Computed values

When the reaction O3* → O2* + O* on Ru(10-15) precovered with 8.9 O per nm² (1.35 nm² cell) is calculated with optB88-vdW//rev-vdW-DF2 (remark: the same calculation in rev-vdW-DF2 missed its lab check on clean surfaces' barriers; the layer rearranges into a higher form than its reference, and a lower one may exist; the search may have missed a lower arrangement of the layer; the barrier may be far too high, as the top wasn't joined to the reactant; no saddle, as the path falls straight to the products), the maximum energy along the proposed path relative to the separately adsorbed products is 2.62 eV.